DFT results

Ta₈SbSe [P4] | r2SCAN meta-GGA | formation energy -0.16 eV per atom
AlMn₂C [P-3m1] | r2SCAN meta-GGA | formation energy -0.08 eV per atom
PdRe₃Ti₄(201) surface [P4/mmm] | r2SCAN meta-GGA | surface energy 2.76 J m-2
Ni₃FeSi₂P₁₀(11-1) surface [P-1], no spin | r2SCAN meta-GGA | electron work function 5.37 eV